Compound; Case; Theory; Remark; Impurity potential seen by electrons 0.39 eV from E_C at a crystal momentum transfer of 1.03 Å⁻¹ (rms matrix element × V_cell) [eV Å³]
ZnTe (space group F-43m) doped with I to 1.1×10²¹ cm⁻³ (6.25% substitution of Te); ordered doping with neutral centers, lattice parameters constrained to undoped r2SCAN+rVV10 values, excluding spin-orbit coupling; HSE06 on r²SCAN geometries; not checked against measurements; 32